Within ωB97M-V//ωB97X-D3(BJ), the gas-phase dissociation GaMe2(NHMe)⁺ → GaMe(NHMe)⁺ + CH3 (remark: not checked against measurements) is found to have a dissociation energy at 0 K of 1.55 eV.

Within optB88-vdW//rev-vdW-DF2, PF<sub>3</sub> on the (110) surface of molybdenum precovered with 6.8 oxygen atoms per nm² (periodic surface cell of 1.75 square nanometres) (remark: the same calculation in rev-vdW-DF2 missed its lab check on clean surfaces) is found to have an adsorption energy (negative if bound) of -1.42 eV.

gaseous Ru(MeCp) (name: (methylcyclopentadienyl)ruthenium) was studied in ωB97M-V//ωB97X-D3(BJ) (remark: not checked against measurements; a ground state's spin is unsure), where its adiabatic electron affinity equals 0.36 eV and its anion vertical detachment energy equals 0.33 eV.

The reaction O-H* + Ru(EtCp)2 → O-Ru(EtCp)* + EtCpH (Ru(EtCp)2 = bis(ethylcyclopentadienyl)ruthenium) at a full inhibitor layer of bis(dimethylamino)dimethylsilane (bound by SiMe2(NMe2)2 + 2 H* → SiC4H13N* + C2H7N; 2.0 per nm²), less one molecule per cell, on amorphous WO<sub>3</sub> with 4.1 OH/nm² (model of the native oxide on W) (1.46 nm² periodic slab model) was studied in optB88-vdW//r²SCAN+rVV10 (remark: not checked against measurements; from a constrained structure, not a true saddle; one patch of a glass that a learned potential made), where its transition-state energy (relative to the separated reactants) equals 0.47 eV, its activation barrier (from the adsorbed state) equals 1.87 eV and its shift of the transition-state energy by the inhibitor (inhibited less uninhibited surface, each at its best site) equals 0.86 eV.

hydroxylated m-HfO<sub>2</sub>(-111) (2.3 terminal and 2.3 bridging OH nm⁻²) after exchange of 3.1 OH nm⁻² for Br (in-plane supercell area: 1.31 nm2) was studied in r²SCAN+rVV10, where its mean Bader charge (added Br bonded to 2 Hf) equals -0.68 e and its mean Br-Hf bond length (added Br bonded to 2 Hf) equals 2.887 Å.

Within ωB97M-V/SMD//B3LYP-D4, Sn–N bond cleavage in Sn(OH)<sub>3</sub>-NHSn(OH)<sub>3</sub> (a cluster model of an oxidized tin nitride surface) by HF in aqueous solution (3 additional explicit water molecules, 1 M etchant, pathway in which the metal first binds the incoming group) (remark: this method missed its lab check; includes the metal's uptake of water; the metal may hold too few waters; forms with a further bridge, which can be much lower, were left out) is found to have a Gibbs energy of the reactant complex relative to the separated reactants (25 °C) of -85.8 kJ/mol, a Gibbs energy of the first transition state relative to the separated reactants (Sn-F forms, Sn-O breaks and H transfer, 25 °C) of -70.7 kJ/mol, a Gibbs energy of the intermediate relative to the separated reactants (with the bond whole and a new group other than water on the metal, 25 °C) of -116.3 kJ/mol, a Gibbs energy of the second transition state relative to the separated reactants (Sn-N breaks, 25 °C) of -60.6 kJ/mol and a Gibbs energy of the product complex relative to the separated reactants (25 °C) of -114.9 kJ/mol.

Within ωB97X-D3(BJ), the transition structure for gas-phase silyl-group transfer between InF<sub>3</sub> and SiH<sub>4</sub> to form In(SiH<sub>3</sub>)F<sub>2</sub> and HF (on the singlet surface) is found to have a In-F distance (breaking bond) of 2.12 Å, a In-F Mayer bond order (breaking bond) of 0.46, a H-Si distance (breaking bond) of 1.82 Å, a H-Si Mayer bond order (breaking bond) of 0.43, a In-Si distance (forming bond) of 2.72 Å and a In-Si Mayer bond order (forming bond) of 0.54.

Within PBE0-D3(BJ)//ωB97X-D3(BJ), the gas-phase dissociative ionization e⁻ + BCl(NMe3) → B(NMe3) + Cl⁺ + 2 e⁻ (remark: not checked against measurements) is found to have a thermochemical threshold energy at 0 K of 17.76 eV.

Within r²SCAN ΔSCF on r²SCAN+rVV10 geometries, a C atom (bonded to 2 H and C, and to Zn of the surface) of intact adsorbed GaEt3 on bare a-InGaZnO<sub>4</sub> surface (surface concentration Γ = 0.86 nm⁻²) (remark: not checked against measurements; one small patch, and a learned potential made the glass; partly dissociated, with a bond stretched by over 18%; at best metastable, as a reacted form is lower) is found to have a core-level C 1s binding-energy shift (relative to C bonded to 2 H, C and Ga in gaseous GaEt3) of 0.50 eV, an initial-state part of the C 1s shift (relative to C bonded to 2 H, C and Ga in gaseous GaEt3) of 1.85 eV and a final-state (screening) part of the C 1s shift (relative to C bonded to 2 H, C and Ga in gaseous GaEt3) of -1.35 eV.

polar orthorhombic (space group No. 29) Hf<sub>0.5</sub>Zr<sub>0.5</sub>O<sub>2</sub> with Sc on 6.25% of cation sites, compensating V_O on 1.56% and uncompensated V_O on 1.56% of O sites (zero external stress, single Hf<sub>15</sub>Zr<sub>15</sub>Sc<sub>2</sub>O<sub>62</sub> SQS cell, concerted ferroelectric switching via tetragonal geometry) was studied in r2SCAN (remark: the same calculation in r2SCAN+rVV10 missed its lab check; real films switch at far lower fields), where its intrinsic coercive field from the path's steepest slope (forward) equals 12.2 MV/cm and its intrinsic coercive field from the path's steepest slope (backward) equals 10.3 MV/cm.

solid Ga(C2H6Se)Cl3 (C2H6Se has SMILES C[Se]C) (molecular crystal, space group Pbcm, 4 formula units per primitive cell) was studied in PBE0-D4//rev-vdW-DF2 (remark: the same calculation in rev-vdW-DF2 missed its lab check on differences between like compounds; melting and decomposition are ignored; this method overstates metal-organics' vapor pressures, on average over tenfold), where its log10 of the vapor pressure in Pa (25 °C) equals -1.8, its log10 of the vapor pressure in Pa (50 °C) equals -0.4, its log10 of the vapor pressure in Pa (100 °C) equals 1.7, its log10 of the vapor pressure in Pa (150 °C) equals 3.4 and its sublimation temperature at a vapor pressure of 1 Torr equals 384 K.

Within ωB97X-D3(BJ), the gas-phase addition WO2Cl2 + SiH4 → WH(O)(SiH3O)Cl2 is found to have a Hirshfeld charge on the W in the product of 0.71 e and a Hirshfeld charge on the Si in the product of 0.40 e.